r²SCAN gives rock-salt ScAs (r²SCAN geometry) a product ρλ of resistivity and mean free path (constant mean free path) of 52.4 ×10⁻¹⁶ Ω m².

harmonic transition-state theory on r2SCAN+rVV10//rev-vdW-DF2 predicts that splitting of Zn(C$_2$H$_5$)$_2$* into co-products Zn(C$_2$H$_5$)* and C$_2$H$_5$* on the (110) face of molybdenum (remark: the same calculation in rev-vdW-DF2 missed its lab check on barriers; the saddle has no imaginary mode on a rigid slab; it probably has a faster way to split) has a log10 of the forward rate constant in s⁻¹ (200 °C) of 11.8, a log10 of the forward rate constant in s⁻¹ (300 °C) of 12.0, a log10 of the forward rate constant in s⁻¹ (400 °C) of 12.1, a log10 of the backward rate constant in s⁻¹ (300 °C, per site at unit coverages) of 4.7 and a log10 of the reaction probability per collision from the gas (300 °C) of 0.0.

PBEsol gives aluminum as a solute on the (0001) face of Ru (P6$_3$/mmc, no. 194) (unreconstructed stepped (01$\bar{1}$9) slab, B-type steps (close-packed, triangular microfacet) alternating with A-type, terraces 10.5 Å wide on average, Al impurity on an outermost-layer Ru site at the centre of the terrace, 8.1 Å of step per impurity) (remark: converged only to about 0.04 eV) a change in the work function from the clean surface's of -0.02 eV.

rev-vdW-DF2 gives Mn(EtCp)2 adsorbed on bare Cu(111) (not dissociated, surface concentration 0.67E14 cm-2) (remark: the same calculation in r2SCAN+rVV10 missed its lab check) an adsorption energy (negative if bound) of -1.02 eV.

PBE0-D3(BJ)/SMD//B3LYP-D4 with 12 explicit outer waters predicts that the aqueous equilibrium [MoO(OH)4]⁻ + Cl⁻ + H⁺ ⇌ [MoOCl(OH)3(H2O)]⁻ (remark: not checked against measurements, and ωB97M-V/SMD's mean absolute error on binding constants is 1.8 log units) has a log10 of the equilibrium constant at 25 °C of -0.4.

detailed balance with unit sticking on optB88-vdW//rev-vdW-DF2 gives adsorbed HfCl$_3$ on Hf/N-terminated HfN(100) (remark: the same calculation in rev-vdW-DF2 missed its lab check on binding energies) a log10 of the desorption rate constant in s⁻¹ (200 °C) of -25.3, a log10 of the desorption rate constant in s⁻¹ (300 °C) of -17.7 and a log10 of the desorption rate constant in s⁻¹ (400 °C) of -12.5.

rev-vdW-DF2 gives an ordered monolayer of the phosphonic acid C8H19O3P (R-PO(OH)2 → RPO3H* + H*, R = octyl, H* on a surface anion) on bare wurtzite ZnO(10-10) (remark: not checked against measurements; a small difference, which magnifies errors; at one density or more, protons moved, so the layer isn't quite the equation's product) a reaction energy per added molecule (on going from 2.39 to 2.98 per nm², negative if favourable) of -3.9 eV.

r2SCAN on HSE06 geometries predicts that Si on N's site next to interstitial H in β-Si3N4 (P63/m) (charge +1, spin 1/2, on the N site with 3 Si at a mean 1.74 Å, about Cs symmetry, nucleus: N with 3 Si at 1.72 to 1.75 Å, 2.9 Å from the atom with the most spin, mean of 2 alike) (remark: this charge is never the stable one; in a test radical the isotropic part was over 25% off the all-electron value) has an isotropic ¹⁴N hyperfine coupling a of 7.88 MHz and an axial ¹⁴N hyperfine coupling b (A∥ = a + 2b) of 1.45 MHz.

r²SCAN gives an oxygen–silicon defect pair ($\mathrm{O_{i}}$–$\mathrm{Si_{Ga}}$) in InGaZnO$_4$ (P2/m, no. 10) (ordered-cation model, ground-state structure for each q) (remark: not checked against measurements) a lowest principal value of the elastic dipole (positive if it expands the crystal) (charge -1, Fermi level at the valence band top) of -4.1 eV, a middle principal value of the elastic dipole (positive if it expands the crystal) (charge -1, Fermi level at the valence band top) of 4.7 eV and a highest principal value of the elastic dipole (positive if it expands the crystal) (charge -1, Fermi level at the valence band top) of 9.6 eV.

DD-PBE0 on HSE06 geometries gives interstitial H in cubic Y2O3 (Ia-3) (charge 0, spin 1/2, about C3 symmetry, nucleus: Y with 6 O at 2.27 to 2.29 Å, 4.38 Å from the atom with the most spin, mean of 3 alike) (remark: this charge is never the stable one) a net spin on the atom (in its Voronoi cell) of 0.001 electrons.

HSE06 predicts that wurtzite-structure GaN containing 25 at.% magnesium and 8.33 at.% tungsten relative to total cations (stress-free, Ga$_{32}$Mg$_{12}$W$_4$N$_{48}$ SQS supercell, one configuration, monodomain) (remark: not checked against measurements) has an elastic constant C11 of 272 GPa, an elastic constant C12 of 108 GPa, an elastic constant C13 of 89 GPa, an elastic constant C33 of 272 GPa and an elastic constant C44 of 77 GPa.

r2SCAN+rVV10 gives a parallel-plate capacitor of wurtzite-type Al$_{0.67}$Sc$_{0.33}$N(0001) with both Mo(110) plates grounded (8 cation planes thick, ordered alloy with zigzag chains of the rarer cation, bcc Mo strained to fit the film, abrupt single-domain model, with 2/3 N added for each outermost cation at its top interface, polarized toward the top interface, planes counted from the interface that the polarization points away from) (remark: not checked against measurements) an out-of-plane polar cation-anion offset in cation plane 1 of 0.55 Å, an out-of-plane polar cation-anion offset in cation plane 2 of 0.52 Å, an out-of-plane polar cation-anion offset in cation plane 3 of 0.52 Å, an out-of-plane polar cation-anion offset in cation plane 4 of 0.53 Å, an out-of-plane polar cation-anion offset in cation plane 5 of 0.53 Å and an out-of-plane polar cation-anion offset in cation plane 6 of 0.52 Å.

RPBE//r2SCAN+rVV10 predicts that the etch step (*Si)3Si• + CH2F2(g) → (*Si)3SiF + CH2F(g) (the dangling bond taking F from CH2F2) on H/Si(111) at a coverage of one H on every top-layer Si atom (cell area 1.15 nm²) (remark: r2SCAN+rVV10 missed its lab check on barriers; semilocal DFT tends to lower or remove radicals' barriers) has an activation barrier (from the adsorbed state) of 0.88 eV, a transition-state energy (relative to the separated reactants) of 0.97 eV, a reverse barrier (from the adsorbed products) of 1.38 eV and an overall barrier (largest rise from any state to a later one, desorption included) of 0.97 eV.

HSE06 on r2SCAN geometries predicts that an In atom (bonded to 4 O at 2.01 to 2.10 Å) in amorphous InGaZnO_x (In/Ga/Zn molar ratio 1/1/4) (sample 1, generated by quenching, no defect introduced) (remark: such values missed their lab check, which had only other elements; a learned potential made the glass) has a quadrupole coupling C_Q of ¹¹⁵In of -152 MHz.

HSE06 + transition-state theory with a kT/h prefactor predicts that O vacancy in the vicinity of the a-InGaZn$_4$O$_7$/a-Al$_2$O$_3$ interface (6.4 Å into the amorphous InGaZn4O7 from interface 1, total charge +1, reaction: H in the O vacancy → the vacancy + H on a nearby anion) (remark: one path at one site in one model; the products have a lower arrangement; not checked against measurements) has a log10 of the zero-point-corrected reverse rate per second (at 125 °C) of 0.3 and a log10 of the zero-point-corrected reverse rate per second (at 400 °C) of 5.7.

r²SCAN predicts that a free-standing 1.84 nm thick (010) film of NiSi (Pnma) (11 atomic layers, with 3.5 H atoms/nm² adsorbed in an ordered layer on the top face, 300 K, current along [100], by projection on atomic spheres) has a share of the ballistic conductance (layer 6 from the top, Ni/Si) of 9.1 %, a share of the ballistic conductance (layer 7 from the top, Ni/Si) of 9.1 %, a share of the ballistic conductance (layer 8 from the top, Ni/Si) of 8.9 %, a share of the ballistic conductance (layer 9 from the top, Ni/Si) of 8.8 %, a share of the ballistic conductance (layer 10 from the top, Ni/Si) of 9.2 % and a share of the ballistic conductance (layer 11 from the top, Ni/Si) of 11.8 %.